Formula	Space group	Case	Functional	Remark	Result
RuAg2Cu3	P3m1, trigonal	-	r2SCAN-L	doubtful	maximum spin magnetic moment on a single atom 0.840 μ_B
LaMnSbO6	P312	at 3 GPa	HISS	-	maximum spin magnetic moment on a single atom 2.786 μ_B
Ga8Se5S3	P3m1	-1% biaxial strain in the (0001) plane	HSE06@PBE	-	calculated energy band gap 2.06 eV
Ag2CdGeS3Te	P1, triclinic	-	PET-OMAD-S (machine-learned potential)	-	mean atomic volume 24.1 Å³ per atom
Ca6In2O	Fm-3m, cubic	+2% biaxial strain in the (110) plane, other dimensions held	HSE03	-	calculated energy band gap 0.00 eV
BaSr3O3	Imm2, orthorhombic	+0.5% biaxial strain in the (001) plane	PBEsol+D3(BJ)	doubtful: the gap is so narrow that the bands may be inverted	m_h* (harmonic average over directions) 0.537 m_e
spinel Ge3N4	-	-	mBJ	-	conduction-band effective mass 0.40 m_e
AuNiSn2	P3m1	on the lattice of AuNiIn2	PBEsol	-	calculated energy band gap 0.00 eV
Rn	P63/mmc, hexagonal	-	PET-MAD-S 1.6+D3(BJ) (machine-learned potential)	-	K_0 4 GPa
Ta2SnO6	C2/c	at 5 GPa	r2SCAN	-	calculated energy band gap 2.33 eV
Pb4GeS5	I4	-2.4% biaxial strain in the (001) plane	PBEsol	-	mean atomic volume 23.7 Å³ per atom
CrTiF5	Immm, orthorhombic	-	r2SCAN+rVV10	-	average DOS within approximately ±0.2 eV of the Fermi level 0.128 states/eV per atom; spin polarization near E_F 100 %; maximum spin magnetic moment on a single atom 3.324 μ_B